Calculated properties

## NH₂/NH-terminated β-Si₃N₄(0001) (6.0 NH₂ nm⁻², 6.0 NH nm⁻²), band of the N-H stretch of hydrogen-bonded NH bonded to two Si (the higher in wavenumber of 2 such; one mode per cell) at the reacting site after the step N-H* + Si(nPr)Cl3 → N-Si(nPr)Cl2* + HCl, 1.5 nm² cell
r2SCAN+rVV10 results
remark: such values missed their lab check in r2SCAN+rVV10; the product may have lower forms; rough for a hydrogen-bonded group
anharmonicity-corrected wavenumber (Morse model): 3123 cm⁻¹

## (101) surface of α-cristobalite SiO₂ with 4.9 Q³ silanols/nm², band of the O-H stretch of weakly hydrogen-bonded OH bonded to Si (the lower in wavenumber of 2 such; one mode per cell) at the reacting site before the step O-MoCl4* + H2O → O-MoCl3(OH)* + HCl (earlier: MoCl5 binds at O-H and loses Cl as HCl), 1.6 nm² cell
r2SCAN+rVV10 results
remark: such values missed their lab check in r2SCAN+rVV10; rough for a hydrogen-bonded group
anharmonicity-corrected wavenumber (Morse model): 3419 cm⁻¹